clean AlAs(001)-c(4×4)β, reaction Al(CH3)3(g) → Al(CH3)2* + CH3* (dissociative adsorption) at the two atoms of one dimer (bare As and bare As), the dimer is the middle one of its block, 1.28 nm² cell
functional: transition-state theory on r2SCAN+rVV10
remark: this method missed its lab check on barriers
log10 of the reaction rate per free site (s⁻¹) from the gas phase at 1 Torr and 400 °C: -5.4
log10 of the reaction rate per free site (s⁻¹) from the gas phase at 1 Torr and 550 °C: -4.2
log10 of the reaction rate per free site (s⁻¹) from the gas phase at 1 Torr and 700 °C: -3.4
base-10 log of the elementary-step rate constant, in s⁻¹, from the adsorbed initial state at 400 °C: 1.3
base-10 log of the elementary-step rate constant, in s⁻¹, from the adsorbed initial state at 550 °C: 3.2
base-10 log of the elementary-step rate constant, in s⁻¹, from the adsorbed initial state at 700 °C: 4.6

amorphous AlOF, ligand transfer F* + SiCl3(CH3) → Cl* + SiFCl2(CH3), which hands Cl to a top Al atom (originally bonded to 4 F and 2 O), 1.39 nm² cell
functional: transition-state theory on ωB97M-V//r2SCAN+rVV10
remark: r2SCAN+rVV10 missed its lab check on barriers; one site of one small amorphous model; the barrier may be largely the molecule's release from another site; the starting site has a lower form
log10 of the reaction rate per free site (s⁻¹) from the gas at 1 Torr and 150 °C: -4.8
log10 of the reaction rate per free site (s⁻¹) from the gas at 1 Torr and 250 °C: -3.8
log10 of the reaction rate per free site (s⁻¹) from the gas at 1 Torr and 350 °C: -3.1
log10 of the kinetic constant in s⁻¹ for the adsorbed molecule passing over the barrier at 150 °C: -0.1
log10 of the kinetic constant in s⁻¹ for the adsorbed molecule passing over the barrier at 250 °C: 2.2
log10 of the kinetic constant in s⁻¹ for the adsorbed molecule passing over the barrier at 350 °C: 3.8

(2×1)-reconstructed Si$_{0.5}$Ge$_{0.5}$(100) surface with each dimer atom capped by a single hydrogen atom, reaction Si-H* + InMe3 → Si-InMe2* + CH4 (ligand exchange on a hydrogen-ended surface), 1.22 nm² cell
functional: transition-state theory on ωB97M-V//r2SCAN+rVV10
remark: not checked against measurements; one random arrangement of the alloy
log10 of the reaction rate per free site in s⁻¹ from the gas at 1 Torr and 100 °C: -11.5
log10 of the reaction rate per free site in s⁻¹ from the gas at 1 Torr and 200 °C: -9.1
log10 of the reaction rate per free site in s⁻¹ from the gas at 1 Torr and 300 °C: -7.5
log10 of the reaction rate per free site in s⁻¹ from the gas at 1 Torr and 400 °C: -6.4
log10[k(100 °C)/s⁻¹], starting from the adsorbed state: -5.8
log10[k(200 °C)/s⁻¹], starting from the adsorbed state: -1.9

adsorbate-free InAs(001)-β2(2×4), reaction Ga(CH3)3(g) → Ga(CH3)2* + CH3* (dissociative adsorption) at the two atoms of one dimer (bare As and bare As), the dimer is a top one, 2.96 nm² cell
functional: transition-state theory on r2SCAN+rVV10
remark: this method missed its lab check on barriers
log10 of the reaction rate per free site in s⁻¹ from the gas at 1 Torr and 400 °C: -3.8
log10 of the reaction rate per free site in s⁻¹ from the gas at 1 Torr and 550 °C: -2.9
log10 of the reaction rate per free site in s⁻¹ from the gas at 1 Torr and 700 °C: -2.3
log10[k(400 °C)/s⁻¹], starting from the adsorbed state: 3.7
log10[k(550 °C)/s⁻¹], starting from the adsorbed state: 5.4
log10[k(700 °C)/s⁻¹], starting from the adsorbed state: 6.6

amorphous SiO$_2$ with 4.1 × 10¹⁴ F atoms/cm², etch step (*O)2SiF2 + FNO(g) → (*O)SiF3 + *ONO (FNO breaking the Si-O back bond; once the site has reacted with 1 HF), at the Si that starts bonded to F at 1.56, F at 1.57, O at 1.60 and O at 1.60 Å, whose 1.60 Å bond breaks, 1.45 nm² cell
functional: transition-state theory on r2SCAN+rVV10
remark: this method missed its lab check on barriers; a lower path may exist; one patch of a glass that a learned potential made; one site of one small amorphous model; the surface is metastable, as it has a lower form
log10 of the reaction rate per free site in s⁻¹ from the gas phase at 1 Torr and 25 °C: 1.7
log10 of the reaction rate per free site in s⁻¹ from the gas phase at 1 Torr and 250 °C: 1.3
log10 of the reaction rate per free site in s⁻¹ from the gas phase at 1 Torr and 600 °C: 1.2
log base 10 of the per-second reaction rate constant of the adsorbed species at 25 °C: 5.9
log base 10 of the per-second reaction rate constant of the adsorbed species at 250 °C: 8.1
log base 10 of the per-second reaction rate constant of the adsorbed species at 600 °C: 9.3

(111) surface of silicon with one H atop every top-layer Si atom, etch step Cl2(g) → Cl (on a further Si) + Cl (on its neighbour Si), with the surface's Si-Si and Si-Si parted, and Si-H formed (the first reaction of Cl2 near the Si-Si back bond of (*Si)3SiH), 1.15 nm² cell
functional: transition-state theory on RPBE//r2SCAN+rVV10
remark: r2SCAN+rVV10 missed its lab check on barriers; another bond may react more easily
log10 of the reaction rate per free site (s⁻¹) from the gas at 1 Torr and 25 °C: -11.3
log10 of the reaction rate per free site (s⁻¹) from the gas at 1 Torr and 250 °C: -5.4
log10 of the reaction rate per free site (s⁻¹) from the gas at 1 Torr and 600 °C: -2.2

Nb (110) surface, no adsorbates, etch step CH3F(g) → CH3 (on 3 Nb) + F (on 3 Nb) (CH3F breaking its C-F bond), 1.23 nm² cell
functional: transition-state theory on r2SCAN+rVV10
remark: not checked against measurements
log10 of the reaction rate per free site (s⁻¹) from the gas at 1 Torr and 25 °C: 4.2
log10 of the reaction rate per free site (s⁻¹) from the gas at 1 Torr and 250 °C: 3.9
log10 of the reaction rate per free site (s⁻¹) from the gas at 1 Torr and 600 °C: 4.0
log10 of the kinetic constant in s⁻¹ for the adsorbed molecule passing over the barrier at 25 °C: 7.4
log10 of the kinetic constant in s⁻¹ for the adsorbed molecule passing over the barrier at 250 °C: 9.7
log10 of the kinetic constant in s⁻¹ for the adsorbed molecule passing over the barrier at 600 °C: 11.1

GaF$_3$(01$\bar{1}$2) with an extra GaF$_3$ formula unit, ligand transfer F* + HCl → Cl* + HF, which hands Cl to the added Ga atom (originally bonded to 6 F), 2.01 nm² cell
functional: transition-state theory on HSE06-D3(BJ)//r2SCAN+rVV10
remark: r2SCAN+rVV10 missed its lab check on barriers; a barrierless path may exist; a surface atom is also pulled from its site; the saddle may be that of another motion
log10 of the reaction rate per free site (s⁻¹) from the gas at 1 Torr and 150 °C: -0.2
log10 of the reaction rate per free site (s⁻¹) from the gas at 1 Torr and 250 °C: 0.4
log10 of the reaction rate per free site (s⁻¹) from the gas at 1 Torr and 350 °C: 0.7
log10 of the kinetic constant in s⁻¹ for the adsorbed molecule passing over the barrier at 150 °C: 6.4
log10 of the kinetic constant in s⁻¹ for the adsorbed molecule passing over the barrier at 250 °C: 7.4
log10 of the kinetic constant in s⁻¹ for the adsorbed molecule passing over the barrier at 350 °C: 8.1

bare TiO$_2$ anatase (001), etch step *TiBr2 + HBr(g) → *TiBr2-Br + H (on 1 O), where Br is shared with Ti (HBr splitting its H-Br bond; once the site has reacted with 2 HBr), 1.28 nm² cell
functional: transition-state theory on rev-vdW-DF2//r2SCAN+rVV10
remark: not checked against measurements; the reference surface relaxed to a lower form; the surface is metastable, as it has a lower form
log10 of the reaction rate per free site (s⁻¹) from the gas at 1 Torr and 25 °C: -10.5
log10 of the reaction rate per free site (s⁻¹) from the gas at 1 Torr and 250 °C: -5.0
log10 of the reaction rate per free site (s⁻¹) from the gas at 1 Torr and 600 °C: -1.9
log10 of the kinetic constant in s⁻¹ for the adsorbed molecule passing over the barrier at 25 °C: -4.1
log10 of the kinetic constant in s⁻¹ for the adsorbed molecule passing over the barrier at 250 °C: 2.7

pristine bixbyite In$_2$O$_3$(111) surface, ligand transfer O* + SOBr2 → O-SOBr* + Br*, which hands Br to a top In atom (originally bonded to 5 O), 1.78 nm² cell
functional: transition-state theory on rev-vdW-DF2//r2SCAN+rVV10
remark: not checked against measurements; the barrier may be largely the molecule's release from another site
log10 of the reaction rate per free site (s⁻¹) from the gas at 1 Torr and 150 °C: 4.5
log10 of the reaction rate per free site (s⁻¹) from the gas at 1 Torr and 250 °C: 3.7
log10 of the reaction rate per free site (s⁻¹) from the gas at 1 Torr and 350 °C: 3.2
log10 of the kinetic constant in s⁻¹ for the adsorbed molecule passing over the barrier at 150 °C: 7.3
log10 of the kinetic constant in s⁻¹ for the adsorbed molecule passing over the barrier at 250 °C: 8.3
log10 of the kinetic constant in s⁻¹ for the adsorbed molecule passing over the barrier at 350 °C: 9.1

Al-adatom-stabilized clean AlN(000$\bar{1}$)-(2×2) surface, reaction N2H4(g) → NH2* + NH2* (dissociative adsorption; NH2 goes to the Al adatom and NH2 to the N rest atom) at an adatom and the nearest rest atom (bare Al and bare N), 1.00 nm² cell
functional: transition-state theory on r2SCAN+rVV10
remark: this method missed its lab check on barriers
log10 of the reaction rate per free site in s⁻¹ from the gas at 1 Torr and 1600 °C: 4.6
log10[k(1100 °C)/s⁻¹], starting from the adsorbed state: 8.1
log10[k(1350 °C)/s⁻¹], starting from the adsorbed state: 8.8
log10[k(1600 °C)/s⁻¹], starting from the adsorbed state: 9.3

half-SH, half-H terminated Ge(100)-(2×1) surface (one of each per dimer, every SH on the same side of the row), etch step (*Ge)2(*GeH)Ge(SH) + H2O(g) → (*Ge)2Ge(OH)(SH) + *GeH2 (H2O breaking the Ge-Ge dimer bond), at a site where one Ge atom starts bonded to S at 2.26, Ge at 2.45, Ge at 2.46, Ge at 2.50 Å, 1.28 nm² cell
functional: transition-state theory on HSE06-D3(BJ)//r2SCAN+rVV10
remark: r2SCAN+rVV10 missed its lab check on barriers
log10 of the reaction rate per free site (s⁻¹) from the gas at 1 Torr and 25 °C: -14.6
log10 of the reaction rate per free site (s⁻¹) from the gas at 1 Torr and 250 °C: -7.5
log10 of the reaction rate per free site (s⁻¹) from the gas at 1 Torr and 600 °C: -3.7
log10 of the kinetic constant in s⁻¹ for the adsorbed molecule passing over the barrier at 25 °C: -10.1
log10 of the kinetic constant in s⁻¹ for the adsorbed molecule passing over the barrier at 250 °C: -0.7
log10 of the kinetic constant in s⁻¹ for the adsorbed molecule passing over the barrier at 600 °C: 4.2

otherwise H-covered GaN(0001) surface at −3.0% biaxial in-plane strain, reaction NH3(g) + CH3* → NH2* + CH4(g) (exchange with a surface group; the molecule's H atom bonds to the surface group's C atom, and the rest of the molecule stays on the surface) at a surface Ga atom, H on three top atoms in four, a neighbouring Ga bears H, 0.99 nm² cell
functional: transition-state theory on ωB97M-V//r2SCAN+rVV10
remark: not checked against measurements
log10 of the reaction rate per free site in s⁻¹ from the gas at 1 Torr and 700 °C: 3.4
log10 of the reaction rate per free site in s⁻¹ from the gas at 1 Torr and 900 °C: 3.2
log10 of the reaction rate per free site in s⁻¹ from the gas at 1 Torr and 1100 °C: 3.1
log10[k(700 °C)/s⁻¹], starting from the adsorbed state: 5.0
log10[k(900 °C)/s⁻¹], starting from the adsorbed state: 6.4
log10[k(1100 °C)/s⁻¹], starting from the adsorbed state: 7.4

β-Si3N4(0001) with 6.0 NH2 and 6.0 NH per nm², reaction N-SiBr3* + NH3 → N-SiBr2(NH2)* + HBr (co-reactant's ligand exchange; following N-H* + SiBr4 → N-SiBr3* + HBr; the grafted Si is bonded to one NH of the surface), 1.50 nm² cell
functional: transition-state theory on RPBE//r2SCAN+rVV10
remark: r2SCAN+rVV10 missed its lab check on barriers; this method's largest rise lies between other states
log10 of the reaction rate per free site (s⁻¹) from the gas phase at 1 Torr and 100 °C: -7.6
log10 of the reaction rate per free site (s⁻¹) from the gas phase at 1 Torr and 200 °C: -5.5
log10 of the reaction rate per free site (s⁻¹) from the gas phase at 1 Torr and 300 °C: -4.1
log10 of the reaction rate per free site (s⁻¹) from the gas phase at 1 Torr and 400 °C: -3.1

monoclinic HfO$_2$($\bar{1}$11) hydroxylated to 2.3 terminal OH/nm² and 2.3 bridging OH/nm², reaction O-InMe2* + H2O → O-InMe(OH)* + CH4 (co-reactant's ligand exchange; following O-H* + InMe3 → O-InMe2* + CH4; the grafted In is bonded to one O and one OH of the surface), 1.31 nm² cell
functional: transition-state theory on RPBE//r2SCAN+rVV10
remark: r2SCAN+rVV10 missed its lab check on barriers; a higher saddle may lie on the way; a lower path may exist; the barrier may be largely the molecule's release from another site
log10 of the reaction rate per free site (s⁻¹) from the gas phase at 1 Torr and 300 °C: -1.9
log10 of the reaction rate per free site (s⁻¹) from the gas phase at 1 Torr and 400 °C: -1.4
base-10 log of the elementary-step rate constant, in s⁻¹, from the adsorbed initial state at 100 °C: -1.6
base-10 log of the elementary-step rate constant, in s⁻¹, from the adsorbed initial state at 200 °C: 1.4
base-10 log of the elementary-step rate constant, in s⁻¹, from the adsorbed initial state at 300 °C: 3.3
base-10 log of the elementary-step rate constant, in s⁻¹, from the adsorbed initial state at 400 °C: 4.6

clean mixed-dimer 2×4 reconstruction of InP(001), reaction H2Se(g) → SeH* + H* (dissociative adsorption; SeH goes to the In atom and H to the P atom) at the two atoms of one dimer (bare In and bare P), 2.77 nm² cell
functional: transition-state theory on RPBE//r2SCAN+rVV10
remark: r2SCAN+rVV10 missed its lab check on barriers
log10 of the reaction rate per free site (s⁻¹) from the gas phase at 1 Torr and 400 °C: 2.2
log10 of the reaction rate per free site (s⁻¹) from the gas phase at 1 Torr and 550 °C: 2.2
log10 of the reaction rate per free site (s⁻¹) from the gas phase at 1 Torr and 700 °C: 2.2

unpassivated Al(111) surface, reaction H2O → OH* + H* (dissociative adsorption), 1.10 nm² cell
functional: transition-state theory on rev-vdW-DF2//r2SCAN+rVV10
remark: r2SCAN+rVV10 missed its lab check on barriers
log10 of the reaction rate per free site in s⁻¹ from the gas at 1 Torr and 100 °C: 0.7
log10 of the reaction rate per free site in s⁻¹ from the gas at 1 Torr and 200 °C: 1.1
log10 of the reaction rate per free site in s⁻¹ from the gas at 1 Torr and 300 °C: 1.4
log10 of the reaction rate per free site in s⁻¹ from the gas at 1 Torr and 400 °C: 1.6
log10[k(100 °C)/s⁻¹], starting from the adsorbed state: 6.2
log10[k(200 °C)/s⁻¹], starting from the adsorbed state: 7.4

hydroxyl-covered (0001) face of hexagonal La$_2$O$_3$ with an areal density of 10.0 OH nm⁻², reaction O-ZrCl3* + H2O → O-ZrCl2(OH)* + HCl (co-reactant's ligand exchange; following O-H* + ZrCl4 → O-ZrCl3* + HCl; the grafted Zr is bonded to one O and two OH of the surface), 1.20 nm² cell
functional: transition-state theory on RPBE//r2SCAN+rVV10
remark: r2SCAN+rVV10 missed its lab check on barriers; the barrier may be largely the molecule's release from another site
log10 of the reaction rate per free site in s⁻¹ from the gas at 1 Torr and 200 °C: -2.6
log10 of the reaction rate per free site in s⁻¹ from the gas at 1 Torr and 300 °C: -1.6
log10 of the reaction rate per free site in s⁻¹ from the gas at 1 Torr and 400 °C: -0.8
log10[k(100 °C)/s⁻¹], starting from the adsorbed state: 2.1
log10[k(200 °C)/s⁻¹], starting from the adsorbed state: 4.7
log10[k(300 °C)/s⁻¹], starting from the adsorbed state: 6.3

pristine (111) facet of bixbyite-phase Y$_2$O$_3$, etch step *Y + *OH + HCl(g) → *Y-Cl + H2O(g) (HCl turning OH into H2O; once the site has reacted with 1 HCl), 1.94 nm² cell
functional: transition-state theory on r2SCAN+rVV10
remark: not checked against measurements
log10 of the reaction rate per free site in s⁻¹ from the gas phase at 1 Torr and 25 °C: 0.4
log10 of the reaction rate per free site in s⁻¹ from the gas phase at 1 Torr and 250 °C: 1.5
log10 of the reaction rate per free site in s⁻¹ from the gas phase at 1 Torr and 600 °C: 2.1
log base 10 of the per-second reaction rate constant of the adsorbed species at 25 °C: 4.5
log base 10 of the per-second reaction rate constant of the adsorbed species at 250 °C: 7.7
log base 10 of the per-second reaction rate constant of the adsorbed species at 600 °C: 9.4

unpassivated β-Ga$_2$O$_3$ (010) surface, etch step *Ga + *OH + HBr(g) → *Ga-Br + H2O(g) (HBr turning OH into H2O; once the site has reacted with 1 HBr), 1.37 nm² cell
functional: transition-state theory on RPBE//r2SCAN+rVV10
remark: not checked against measurements; a barrierless path may exist; the barrier may be largely the molecule's release from another site; the surface is metastable, as it has a lower form
log10 of the reaction rate per free site in s⁻¹ from the gas phase at 1 Torr and 25 °C: -3.4
log10 of the reaction rate per free site in s⁻¹ from the gas phase at 1 Torr and 250 °C: -0.9
log10 of the reaction rate per free site in s⁻¹ from the gas phase at 1 Torr and 600 °C: 0.6

hydroxylated α-phase Al$_2$O$_3$(0001) at 15.3 bridging OH per nm², reaction O-H* + BF3 → O-BF2* + HF (first ligand exchange), 1.37 nm² cell
functional: transition-state theory on RPBE//r2SCAN+rVV10
remark: r2SCAN+rVV10 missed its lab check on barriers; a higher saddle may lie on the way
log10 of the reaction rate per free site (s⁻¹) from the gas phase at 1 Torr and 300 °C: -3.9
log10 of the reaction rate per free site (s⁻¹) from the gas phase at 1 Torr and 400 °C: -3.2
base-10 log of the elementary-step rate constant, in s⁻¹, from the adsorbed initial state at 100 °C: -1.5
base-10 log of the elementary-step rate constant, in s⁻¹, from the adsorbed initial state at 200 °C: 1.6
base-10 log of the elementary-step rate constant, in s⁻¹, from the adsorbed initial state at 300 °C: 3.6
base-10 log of the elementary-step rate constant, in s⁻¹, from the adsorbed initial state at 400 °C: 5.0

amorphous Si2N2O with 1.7 NH2, 3.4 OH and 3.4 NH per nm², etch step (*O)Si(OH)3 + H2O(g) → *OH + Si(OH)4(g) (H2O breaking the last Si-O back bond; once the site has reacted with 2 H2O), at the Si that starts bonded to O at 1.62, O at 1.63, O at 1.63 and O at 1.68 Å, whose 1.68 Å bond breaks, 1.18 nm² cell
functional: transition-state theory on rev-vdW-DF2//r2SCAN+rVV10
remark: r2SCAN+rVV10 missed its lab check on barriers; a higher saddle may lie on the way; its edge-sharing tetrahedra may be unusually reactive; one patch of a glass that a learned potential made; one site of one small amorphous model; the surface is metastable, as it has a lower form
log10 of the reaction rate per free site in s⁻¹ from the gas phase at 1 Torr and 25 °C: -8.3
log10 of the reaction rate per free site in s⁻¹ from the gas phase at 1 Torr and 250 °C: -3.9
log10 of the reaction rate per free site in s⁻¹ from the gas phase at 1 Torr and 600 °C: -1.5
log base 10 of the per-second reaction rate constant of the adsorbed species at 25 °C: -6.5
log base 10 of the per-second reaction rate constant of the adsorbed species at 250 °C: 1.6
log base 10 of the per-second reaction rate constant of the adsorbed species at 600 °C: 5.9

β-ZrF4(100) with one added ZrF4 unit, ligand transfer F* + SiCl4 → Cl* + SiFCl3, which hands Cl to the added Zr atom (originally bonded to 6 F; already with 1 Cl in place of as many F), 1.54 nm² cell
functional: transition-state theory on HSE06-D3(BJ)//r2SCAN+rVV10
remark: r2SCAN+rVV10 missed its lab check on barriers
log10 of the reaction rate per free site (s⁻¹) from the gas at 1 Torr and 150 °C: -2.9
log10 of the reaction rate per free site (s⁻¹) from the gas at 1 Torr and 250 °C: -2.3
log10 of the reaction rate per free site (s⁻¹) from the gas at 1 Torr and 350 °C: -1.9
log10 of the kinetic constant in s⁻¹ for the adsorbed molecule passing over the barrier at 150 °C: 2.4
log10 of the kinetic constant in s⁻¹ for the adsorbed molecule passing over the barrier at 250 °C: 4.1
log10 of the kinetic constant in s⁻¹ for the adsorbed molecule passing over the barrier at 350 °C: 5.3

bare GaAs(111)B-(2×2), reaction Zn(CH3)2(g) → ZnCH3* + CH3* (dissociative adsorption) at two atoms of one trimer (bare As and bare As), 1.66 nm² cell
functional: transition-state theory on rev-vdW-DF2//r2SCAN+rVV10
remark: r2SCAN+rVV10 missed its lab check on barriers
log10 of the reaction rate per free site in s⁻¹ from the gas at 1 Torr and 400 °C: -4.0
log10 of the reaction rate per free site in s⁻¹ from the gas at 1 Torr and 550 °C: -3.0
log10 of the reaction rate per free site in s⁻¹ from the gas at 1 Torr and 700 °C: -2.2
log10[k(400 °C)/s⁻¹], starting from the adsorbed state: 5.7
log10[k(550 °C)/s⁻¹], starting from the adsorbed state: 6.9

hydroxylated rutile SnO2(110), with 4.7 terminal OH and 4.7 bridging OH per nm², reaction OH* + AcOH → OAc* + H2O (surface group's replacement), 1.29 nm² cell
functional: transition-state theory on HSE06-D3(BJ)//r2SCAN+rVV10
remark: not checked against measurements; sensitive to the slab's thickness
log10 of the reaction rate per free site in s⁻¹ from the gas at 1 Torr and 100 °C: -4.3
log10 of the reaction rate per free site in s⁻¹ from the gas at 1 Torr and 200 °C: -3.5
log10 of the reaction rate per free site in s⁻¹ from the gas at 1 Torr and 300 °C: -2.9
log10 of the reaction rate per free site in s⁻¹ from the gas at 1 Torr and 400 °C: -2.5
log10[k(100 °C)/s⁻¹], starting from the adsorbed state: -1.6
log10[k(200 °C)/s⁻¹], starting from the adsorbed state: 1.2